Calculated properties

PbSnBa2As2I2 in Pmm2, (2,2) superlattice
functional: GGA-PBE
average distance from Sn to its 2 nearest neighbors: 2.773 Å